formula & system & theory & remark & E_def,surf [eV] & distortion energy of the adsorbate, E_dist,ads [eV] & interaction energy between the deformed adsorbate and the deformed surface [eV] & non-local van der Waals contribution to the adsorption energy [eV] & ZPE change on adsorption [eV] & top harmonic vibrational wavenumber of the adsorbate [1/cm] \\
\hline
SiBr4(ads) on clean Cu(111) & intact molecule, surface coverage 1.14 nm^-2 & r²SCAN+rVV10 & at best metastable, as a reacted form is lower in r2SCAN+rVV10 & 0.01 & 0.01 & -0.71 & -0.51 & 0.00 & 488 \\